First-principles data

According to GGA-PBE, substitutional silver on the copper site in CuZnAl₄ intermetallic [I422, No. 97] (on 1 of 4 sublattice sites) has a substitution energy of 0.53 eV.

According to GGA-PBEsol, substitutional germanium on the silicon site (3-fold site) in ordered Si₀.₅Sn₀.₅ [Ama2, No. 40] (on 1 of 16 sublattice sites) has a substitution energy of -0.23 eV.

At the GGA-PBEsol level, B substituting for Si in Ge3Si3N8 [R3] (1 in 6) shows a substitution energy of 2.74 eV.

According to LDA, substitutional silicon on the arsenic site (site 3 of 4) in Al₆PAs₄Sb [P3m1, No. 156] (on 1 of 16 sublattice sites) (remark: doubtful: it includes the strain energy of another functional's geometry) has a substitution energy of 1.87 eV.